{"compound": "InGaZnO4 in the amorphous phase", "system": "O atom (bonded to 2 In, 1 Ga and 1 Zn; 2.63 Å from the defect) at an O vacancy (charge 0; the missing O was bonded to 2 In and 2 Ga; nearest metals In at 1.6 Å, Ga at 2.0 Å, Ga at 2.4 Å, In at 2.6 Å and Zn at 2.9 Å)", "method": "r²SCAN", "remark": "not checked against measurements; a learned potential made the glass; with the core hole its sign may differ", "initial-state O 1s binding-energy shift (relative to its element's mean in the defect-free film) [eV]": 0.53, "initial-state O 1s binding-energy shift (relative to the same atom without the defect) [eV]": 0.27}